Computed values

compound, expt., theory, bulk modulus B [GPa]
spinel zinc chromite, bulk modulus 183.1 GPa (spinel), optB86b-vdW, 188